Calculated properties

Calculations on the (10-10) facet of hexagonal ZnMgSSe (P6_3mc) (6.9 Å film) with N12-SX yield a computed smallest direct gap of 3.382 eV.

Calculations on orthorhombic GaPd2Sc2 (Immm) with SevenNet-0 (machine-learned potential) yield a lowest optical phonon at the zone centre (negative if imaginary) of 57.85 cm⁻¹.

Calculations on a Se-on-S substitution (SeS) (5-fold site) in triclinic In3S4 (P-1) (1 in 20) with DFT-PBEsol yield a density of states within about 0.4 eV of the Fermi level of 0.203 states/eV per atom.

Calculations on the (010) facet of orthorhombic Cd2MgS3 (Immm) (10.7 Å film) with r²SCAN+rVV10 yield an electron affinity of 4.1 eV.

With DFT-PBEsol, we obtain for a neutral S antisite on the P site (SP) in a sheet of AuPS2 (32-atom cell, from the pure elements) a formation energy of 1.9 eV.

With SOGGA, we obtain for neutral interstitial Cu (Cu_i) in trigonal MnCsO6At (P312) (27-atom cell, from the pure elements) a formation energy of 2.1 eV.

With PET-OMat-S (machine-learned potential), we obtain for monoclinic Ca6Sc2N2Bi3Sb (C2) a volume of 25 Å³/atom.

With AM05, we obtain for Mo substituting for Hf in MgHfBi (I4/mmm) (1 in 10) (remark: doubtful: it includes the strain energy of another functional's geometry) a substitution energy of 1.3 eV.

Calculations on orthorhombic Sn4Ag (Ccce) with MACE-MPA-0 (machine-learned potential) yield a volume of 26 Å³/atom.

Calculations on hexagonal InPtNd (P-62m) with v2-sregTM yield a net magnetic moment of 1.1 μB/atom.

With DFT-r2SCAN, we obtain for the (11-20) facet of rhombohedral AlV2N (R-3m) (7.1 Å film) a work function of 3.9 eV.

Calculations on the (010) facet of monoclinic Bi3SbTe6 (P2_1/m) (4.3 Å film) with HISS yield an electron affinity of 3.7 eV.

Calculations on the (100) facet of orthorhombic Mn2MoB4 (Immm) (7.5 Å film) with DFT-PBEsol yield a density of states within about 0.2 eV of the Fermi level of 0.468 states/eV per atom, a spin polarisation near the Fermi level of -7.17 % and a largest spin moment on one atom of 2.480 μB.

With PET-OMat-S (machine-learned potential), we obtain for Mg4In3 (P63/m) a volume of 24 Å³/atom.

Calculations on a sheet of Al2Se5 (C2/m) (2 layers) with N12-SX yield a computed smallest direct gap of 2.496 eV.

With DFT-PBEsol, we obtain for a film with its surfaces parallel to the (100) planes of PdZr2H2 (about 8 Å thick, with O for the outermost H) a work function of 3.8 eV.

With DFT-PBEsol, we obtain for tetragonal Sn2GaZr5 (I4/mcm) (remark: without LO-TO splitting) a highest zone-center phonon frequency of 235 cm-1.

With DFT-PBEsol, we obtain for Au2Ni3Sn2 (R-3m) a lowest optical phonon at the zone centre (negative if imaginary) of 65.21 cm⁻¹.

With DFT-r2SCAN, we obtain for a neutral Mg self-interstitial (Mg_i) in monoclinic Ga9La3Mg2 (C2/m) (28-atom cell) a density of states within about 0.4 eV of the Fermi level of 0.302 states/eV per atom.

With r²SCAN+SOC, we obtain for a Li-on-Ga substitution (LiGa) in tetragonal ordered SrGa0.5Al3.5 (P-4m2) (1 in 4) a density of states within about 0.4 eV of the Fermi level of 0.236 states/eV per atom.

Calculations on orthorhombic Zn3Ca2 (Immm) with PET-OMAD-S (machine-learned potential) yield a volume of 22 Å³/atom.

Calculations on a neutral Nb vacancy (VNb) in rhombohedral NbTiC (R-3m) (24-atom cell, from the pure elements) with PET-MAD-S 1.6 (machine-learned potential) yield a formation energy of 4.8 eV.

Calculations on MgZn3Se2TeS (Cm) with DFT-HSE06 yield a formation energy of -0.9 eV/atom.

With DFT-PBEsol, we obtain for a Zr-on-Nb substitution (ZrNb) in tetragonal IrNbSr (P4/nmm) (1 in 8) a substitution energy of -0.7 eV.

With DFT (LDA), we obtain for a Ge-on-Al substitution (GeAl) in orthorhombic K2H2AlOF5 (Cmcm) (1 in 4) (remark: doubtful: it includes the strain energy of another functional's geometry) a substitution energy of 6.7 eV.

Calculations on the (110) facet of tetragonal BiAlPt2Zr2 (I-42d) (8.9 Å film) with optB88-vdW yield a work function of 3.7 eV.

With BEEF-vdW, we obtain for a neutral Ge vacancy (VGe) (site 4 of 11) in orthorhombic ordered Sn0.0625Ge0.9375 (Amm2) (32-atom cell, Sn-rich) (remark: doubtful: it includes the strain energy of another functional's geometry) a formation energy of 1.7 eV.

With DFT-HSE06, we obtain for the (10-10) facet of hexagonal Ru3Sc3BP2 (P-62m) (11.3 Å film) a density of states within about 0.2 eV of the Fermi level of 0.322 states/eV per atom.

With DFT-PBEsol, we obtain for monoclinic Sc4YN5 (C2/m) (remark: without LO-TO splitting) a highest zone-center phonon frequency of 614 cm-1.

With DFT-PBEsol, we obtain for a Hf-on-Zr substitution (HfZr) in monoclinic ZrLaTe3 (C2/m) (1 in 6) a substitution energy of 0.3 eV.

With EV93, we obtain for monoclinic Se4TeO (C2) a reflectance at 589 nm of 43.78 %, an extinction coefficient at 589 nm of 1.461, a refractive index at 193 nm of 1.474 and an extinction coefficient at 193 nm of 1.178.

With DFT-HSE06, we obtain for the (100) facet of monoclinic BiY3Te2 (C2/m) (12.3 Å film) a computed band gap of 0.0 eV.